Task: estimate the GGA-PBEsol result for ScGaAl<sub>2</sub>O<sub>6</sub> [Cm, No. 8].
Answer: atomic volume 10.7 A^3/atom

Task: estimate the PBE+D3(BJ) result for Tl<sub>2</sub>Te<sub>5</sub> [I4/m, No. 87].
Answer: atomic volume 34.7 A^3/atom